atomic C adlayer on Al-terminated Al3Ta(110), 1.4 nm² of surface per periodic cell
functional: optB88-vdW//rev-vdW-DF2
remark: not checked against measurements; the surface itself rearranges; lies above a mixture of thinner and denser layers in rev-vdW-DF2
average formation energy per adsorbate at a coverage of 2.2 nm⁻², relative to gas-phase CH4 and H2: 2.37 eV
average formation energy per adsorbate at a coverage of 4.3 nm⁻², relative to gas-phase CH4 and H2: 2.21 eV
average formation energy per adsorbate at a coverage of 6.5 nm⁻², relative to gas-phase CH4 and H2: 2.08 eV
average formation energy per adsorbate at a coverage of 8.6 nm⁻², relative to gas-phase CH4 and H2: 2.00 eV

InGaZnO4 in a low-density amorphous state at 5.24 g/cm³, In atom (bonded to 5 O; 3.47 Å from the defect) at interstitial H (charge -1; as a hydroxyl; nearest metals Zn at 2.4 Å, Zn at 2.4 Å, Ga at 2.6 Å, In at 2.9 Å and In at 3.5 Å)
functional: LAK on r2SCAN geometries
remark: such values missed their lab check, which had only other elements; a learned potential made the glass; it may ionize in a larger cell; metals trap two of the electrons, and in HSE06 such forms are almost never as stable as charge +1
¹¹⁵In quadrupolar coupling constant C_Q: -399 MHz

Ni(iPr-amd)2 adsorbed on Ni-terminated δ-Ni2Si(100) (axes b < a < c), iPr-amd: N,N'-diisopropylacetamidinate
functional: detailed balance with unit sticking on r2SCAN+rVV10//rev-vdW-DF2
remark: the same calculation in rev-vdW-DF2 missed its lab check on binding energies
lg(k_des/s⁻¹) at T = 200 °C: -16.3
lg(k_des/s⁻¹) at T = 300 °C: -9.6
lg(k_des/s⁻¹) at T = 400 °C: -5.0

clean Ru(0001) surface, C atom (in C3NiO3; bonded to O and Ni) of the adsorbed product of the step Ni(CO)4 → Ni(CO)3* + CO*, surface coverage 0.99 nm⁻²
functional: r2SCAN ΔSCF on r2SCAN+rVV10 geometries
remark: not checked against measurements; the product may have lower forms
carbon 1s binding energy plus the work function of the adsorbate-free surface, relative to the 1s binding energy of carbon bonded to oxygen and nickel in Ni(CO)4 vapor: -3.18 eV
initial-state part of the C 1s shift (relative to C bonded to O and Ni in gaseous Ni(CO)4, after adding the adsorbate-free surface's work function): -0.15 eV
final-state (screening) part of the C 1s shift (relative to C bonded to O and Ni in gaseous Ni(CO)4, after adding the adsorbate-free surface's work function): -3.03 eV

HfO2 in the polar orthorhombic Pca2_1 phase, 0% biaxially strained (011) film, homogeneous polarization reversal, O ions traversing the metal planes, Pbcm path
functional: DFT-r2SCAN
remark: the same calculation in r2SCAN+rVV10 missed its lab check; real films switch at far lower fields
homogeneous-switching coercive field from the path's steepest slope, forward: 18.5 MV/cm
intrinsic coercive field from the maximum slope of the switching path, backward: 18.5 MV/cm

P6_3mc GaN with a substitutional Si_N concentration of 6.1×10²⁰ cm⁻³ (1.39% of N sites), periodic charge-neutral doping, pristine r2SCAN lattice constants, SOC not included
functional: DFT-r2SCAN
remark: not checked against measurements; the valence band edge is ill-defined
calculated mean energy of the in-gap dopant band (minority spin, VBM = 0): 0.88 eV
calculated E_min − EV for the minority-spin impurity band in the band gap: 0.65 eV
calculated in-gap IB maximum, E_max − Ev (minority spin): 1.05 eV
minority-spin in-gap impurity band filling: 67 %
in-gap IB weight on Si (minority spin, ↓): 22 %
weight of the minority-spin in-gap impurity band on the neighbors of Si: 27 %

Si, Te_{Si}–V_{Si} pair, M_tot = 1 μ_B at q = -1, M_tot = 0 μ_B at q = -2
functional: r2SCAN + one-dimensional multiphonon theory with HSE06 coupling
remark: it has rearranged away from the named sites; one vibration describes it poorly; depends on where the coupling is taken; such values missed their lab check badly, and real capture can be far faster
electron capture cross section by direct multiphonon emission at 300 K for the defect in charge state -1: 3.8e-20 cm²

Ru adatom on pseudomorphic 2 ML Mo/W(110)
functional: r2SCAN+rVV10
remark: the added element's arrangement is assumed
dTS(ad–Mo), shortest, lowest-barrier hop: 2.32 Å
transition-state height above the clean surface's topmost atom, for the lowest-barrier hop: 1.79 Å
Bader charge at the saddle point for the most favorable hop: -0.57 e
magnitude of the adatom's Hirshfeld magnetic moment (spin only) at the easiest hop's transition state: 0.00 Bohr magnetons

ZnS (P63mc), I3 (T2) stacking fault on (0001)
functional: LDA on r2SCAN geometries
remark: not checked against measurements
planar fault energy: -18.8 mJ/m²

gaseous Ir(hfac)(C2H4)2, name: bis(ethylene)(hexafluoroacetylacetonato)iridium
functional: ωB97M-V//ωB97X-D3(BJ)
energy change of the cation on relaxation from the neutral geometry: -0.19 eV
anion energy change on optimisation from the neutral molecule's geometry: -0.37 eV

β-Si3N4(0001) with 6.0 NH2 and 6.0 NH per nm², etch step (*N)Si(OH)3 + HCOOH(g) → *NH + Si(OCHO)(OH)3(g) (HCOOH breaking the last Si-N back bond; once the site has reacted with 2 H2O), 1.50 nm² cell
functional: ωB97M-V//r2SCAN+rVV10 with a CCSD(T) cluster correction
remark: not checked against measurements
reactant adsorption energy before reaction (negative means binding): -0.81 eV
ΔEr from isolated reactants to desorbed products: 0.02 eV
reaction energy to the adsorbed products, referenced to the separated reactants, excluding desorption: -1.14 eV
ΔE_des of the gaseous product: 1.16 eV

cubic Laves phase CaPd2, geometry optimized at the r²SCAN level
functional: LAK
ρ₀λ product (constant mean free path approximation): 18.6 ×10⁻¹⁶ Ω m²

acid dissociation equilibrium H2CO3 ⇌ H⁺ + HCO3⁻ in aqueous solution, ligand, in any protonation state: carbonate
functional: ωB97M-V/C-PCM//B3LYP-D4 with no outer waters and a literature proton hydration energy
remark: the same calculation in ωB97M-V/SMD missed its lab check
acid dissociation constant (pKa) at 25 °C: 4.1

the reaction Ni(Cp)* + O* → Ni* + cyclo[CH(O)CHCHCHCH]* on Ni(111)
functional: harmonic transition-state theory on optB88-vdW//rev-vdW-DF2
remark: the same calculation in rev-vdW-DF2 missed its lab check on barriers; the path may rise further; only an estimate, as no saddle converged
log10 of the forward rate constant in s⁻¹ at 200 °C, per site at unit coverages: -4.8
log10 of the forward rate constant in s⁻¹ at 300 °C, per site at unit coverages: -2.0
log10 of the forward rate constant in s⁻¹ at 400 °C, per site at unit coverages: 0.0
lg(k_rev/s⁻¹) at 300 °C, site-normalised, unit coverages: 10.1

amorphous In-Ga-Zn oxide (In:Ga:Zn = 2:1:2), In atom (neighbours O at 2.08, 2.13, 2.15, 2.18, 2.21 and 2.44 Å; nearest metal Zn at 3.09 Å; 4.77 Å from the defect) at an O vacancy (charge +1; the missing O was bonded to 3 In; nearest metals In at 2.1 Å, In at 2.2 Å, In at 2.6 Å, In at 3.3 Å and Zn at 3.5 Å)
functional: DFT-r2SCAN
remark: a learned potential made the glass; this form is never the stable one in HSE06
s-channel spin population in the atom's projector augmented-wave sphere: 0.002 electrons
p-orbital spin population in the atom's PAW sphere: 0.001 electrons
spin-up minus spin-down d occupation in the atom's PAW sphere: 0.000 electrons

4H-Ag
functional: r2SCAN with spin–orbit coupling
remark: not checked against measurements
ħ²ω_p² (Drude, E ∥ a): 83.2 eV²
ħ²ω_p² (Drude, E ∥ c): 84.5 eV²